Calculated properties

Q: What does r2SCAN give for neutral interstitial hydrogen in Nb5Mo4Al [P4/mmm] (40-atom cell, from the pure elements)?
A: The E_f is -0.12 eV.

Q: What does PBEsol give for a neutral Al vacancy in AlSb [P42/mnm] (32-atom cell, Al-rich) (remark: doubtful)?
A: The E_f is 2.35 eV.

Task: estimate the LDA result for neutral interstitial hydrogen in TiTa2VSi8 [C2] (36-atom cell, from the pure elements) (remark: doubtful: it includes the strain energy of another functional's geometry).
Answer: E_f 0.94 eV

Q: What does PET-OMat-S (machine-learned potential) give for a neutral vacant iron site in TiFe4Zn [F-43m] (24-atom cell, from the pure elements)?
A: The E_f is 1.84 eV.